DFT results

| formula | space group | functional | result |
|---|---|---|---|
| monoclinic Cs3NaAu2P2 | Pm, No. 6 | r²SCAN+SOC | VB spin splitting 40 meV; conduction-band spin splitting 13 meV; k-linear conduction-band spin-splitting coefficient 0.32 eV Å |
| orthorhombic K2CdCl4 | Pbam, No. 55 | r²SCAN+SOC | VB spin splitting 0.00 meV; k-linear spin-splitting coefficient of the valence band 0.00 eV Å; conduction-band spin splitting 0.00 meV; k-linear conduction-band spin-splitting coefficient 0.00 eV Å |
| tetragonal Sr3Al2O6 | I4/mmm, No. 139 | r²SCAN+SOC | VB spin splitting 0.00 meV; k-linear spin-splitting coefficient of the valence band 0.00 eV Å; conduction-band spin splitting 0.00 meV; k-linear conduction-band spin-splitting coefficient 0.00 eV Å |
| monoclinic C14H15NO5S | Cc, No. 9 | r²SCAN+SOC | VB spin splitting 0.00 meV; conduction-band spin splitting 0.00 meV |
| monoclinic Cs2Sc2TiS6 | C2/m, No. 12 | r²SCAN+SOC | VB spin splitting 0.00 meV; k-linear spin-splitting coefficient of the valence band 0.00 eV Å; conduction-band spin splitting 0.00 meV; k-linear conduction-band spin-splitting coefficient 0.00 eV Å |
| C6H9NO5S | P21 | r²SCAN+SOC | VB spin splitting 0.00 meV; conduction-band spin splitting 0.00 meV |
| monoclinic Sr2(SO3)(SO4) | Cm, No. 8 | r²SCAN+SOC | VB spin splitting 1 meV; conduction-band spin splitting 0.00 meV |
| rhombohedral CaMgAsBr | R-3m, No. 166 | r²SCAN+SOC | VB spin splitting 0.00 meV; k-linear spin-splitting coefficient of the valence band 0.00 eV Å; conduction-band spin splitting 0.00 meV; k-linear conduction-band spin-splitting coefficient 0.00 eV Å |
| trigonal RbKSeS | P3m1, No. 156 | r²SCAN+SOC | VB spin splitting 0.00 meV; conduction-band spin splitting 1 meV |
| triclinic C23H40N2O5 | P1, No. 1 | r²SCAN+SOC | VB spin splitting 0.00 meV; conduction-band spin splitting 0.00 meV |
| AcS2 | P21/c | r²SCAN+SOC | VB spin splitting 0.00 meV; k-linear spin-splitting coefficient of the valence band 0.00 eV Å; conduction-band spin splitting 0.00 meV; k-linear conduction-band spin-splitting coefficient 0.00 eV Å |
| orthorhombic MgZnF4 | Pnc2, No. 30 | r²SCAN+SOC | VB spin splitting 0.00 meV; conduction-band spin splitting 0.00 meV |
| Rb4ClF3 | Cmmm | r²SCAN+SOC | VB spin splitting 0.00 meV; k-linear spin-splitting coefficient of the valence band 0.00 eV Å; conduction-band spin splitting 0.00 meV; k-linear conduction-band spin-splitting coefficient 0.00 eV Å |
| Ba4Mg3H14 | P-62m | r²SCAN+SOC | VB spin splitting 0.00 meV; conduction-band spin splitting 0.00 meV |
| monoclinic Ba2Cu3VS6 | C2/c, No. 15 | r²SCAN+SOC | VB spin splitting 0.00 meV; k-linear spin-splitting coefficient of the valence band 0.00 eV Å; conduction-band spin splitting 0.00 meV; k-linear conduction-band spin-splitting coefficient 0.00 eV Å |
| Cs3BAs2 | C2/c | r²SCAN+SOC | VB spin splitting 0.00 meV; k-linear spin-splitting coefficient of the valence band 0.00 eV Å; conduction-band spin splitting 0.00 meV; k-linear conduction-band spin-splitting coefficient 0.00 eV Å |
| triclinic C18H30N4O8S2 | P-1, No. 2 | r²SCAN+SOC | VB spin splitting 0.00 meV; k-linear spin-splitting coefficient of the valence band 0.00 eV Å; conduction-band spin splitting 0.00 meV; k-linear conduction-band spin-splitting coefficient 0.00 eV Å |
| rhombohedral LiBiIn2O6 | R3, No. 146 | r²SCAN+SOC | VB spin splitting 2 meV; conduction-band spin splitting 0.00 meV; k-linear conduction-band spin-splitting coefficient 0.08 eV Å |
| monoclinic C19H18FNO | P2_1, No. 4 | r²SCAN+SOC | VB spin splitting 0.00 meV; conduction-band spin splitting 0.00 meV |
| trigonal CsPbScI6 | P312, No. 149 | r²SCAN+SOC | VB spin splitting 180 meV; conduction-band spin splitting 85 meV |
| rhombohedral PbHgBr2 | R-3m, No. 166 | r²SCAN+SOC | VB spin splitting 0.00 meV; k-linear spin-splitting coefficient of the valence band 0.00 eV Å; conduction-band spin splitting 0.00 meV; k-linear conduction-band spin-splitting coefficient 0.00 eV Å |
| triclinic WTe3O12 | P-1, No. 2 | r²SCAN+SOC | VB spin splitting 0.00 meV; k-linear spin-splitting coefficient of the valence band 0.00 eV Å; conduction-band spin splitting 0.00 meV; k-linear conduction-band spin-splitting coefficient 0.00 eV Å |
| monoclinic RbNa3Ag2Bi2 | Pm, No. 6 | r²SCAN+SOC | VB spin splitting 33 meV; conduction-band spin splitting 18 meV; k-linear conduction-band spin-splitting coefficient 0.83 eV Å |
| tetragonal MgGa2SiN4 | I-42m, No. 121 | r²SCAN+SOC | VB spin splitting 0.00 meV; conduction-band spin splitting 0.00 meV |
| Cs2NaIrH6 | P-3m1 | r²SCAN+SOC | VB spin splitting 0.00 meV; k-linear spin-splitting coefficient of the valence band 0.00 eV Å; conduction-band spin splitting 0.00 meV; k-linear conduction-band spin-splitting coefficient 0.00 eV Å |
| rhombohedral Cs4YAc3O8 | R-3m, No. 166 | r²SCAN+SOC | VB spin splitting 0.00 meV; k-linear spin-splitting coefficient of the valence band 0.00 eV Å; conduction-band spin splitting 0.00 meV; k-linear conduction-band spin-splitting coefficient 0.00 eV Å |
| tetragonal LaAlO3 | I4/mcm, No. 140 | r²SCAN+SOC | VB spin splitting 0.00 meV; k-linear spin-splitting coefficient of the valence band 0.00 eV Å; conduction-band spin splitting 0.00 meV; k-linear conduction-band spin-splitting coefficient 0.00 eV Å |
| monoclinic K2GeCl4F2 | C2/m, No. 12 | r²SCAN+SOC | VB spin splitting 0.00 meV; k-linear spin-splitting coefficient of the valence band 0.00 eV Å; conduction-band spin splitting 0.00 meV; k-linear conduction-band spin-splitting coefficient 0.00 eV Å |
| tetragonal RbNaMg2As2 | P4mm, No. 99 | r²SCAN+SOC | VB spin splitting 0.00 meV; conduction-band spin splitting 0.00 meV; k-linear conduction-band spin-splitting coefficient 0.09 eV Å |
| monoclinic TlAuSnS3 | P2_1/m, No. 11 | r²SCAN+SOC | VB spin splitting 0.00 meV; k-linear spin-splitting coefficient of the valence band 0.00 eV Å; conduction-band spin splitting 0.00 meV; k-linear conduction-band spin-splitting coefficient 0.00 eV Å |
| triclinic RuMo2Se4 | P1, No. 1 | r²SCAN+SOC | VB spin splitting 49 meV; conduction-band spin splitting 12 meV; k-linear conduction-band spin-splitting coefficient 0.16 eV Å |
| monoclinic K2CeCdO4 | P2/m, No. 10 | r²SCAN+SOC | VB spin splitting 0.00 meV; k-linear spin-splitting coefficient of the valence band 0.00 eV Å; conduction-band spin splitting 0.00 meV; k-linear conduction-band spin-splitting coefficient 0.00 eV Å |